Computed values

Mg4La2PtCu (Amm2) | LAK | density of states within about 0.4 eV of the Fermi level 0.525 states/eV per atom
Mo₂NbSSe₅, neutral sulfur-on-selenium antisite (site 2 of 5) in a sheet, 27-atom cell | HSE12 | density of states within about 0.4 eV of the Fermi level 0.192 states/eV per atom
TiZrAs₂Te₂ (Imm2), neutral zirconium-on-titanium antisite, 30-atom cell | mTASK | density of states within about 0.4 eV of the Fermi level 0.176 states/eV per atom
In₂ZnZr₃ (P4/mmm), neutral hydrogen interstitial defect, 24-atom cell | HSE12s | density of states within about 0.4 eV of the Fermi level 0.557 states/eV per atom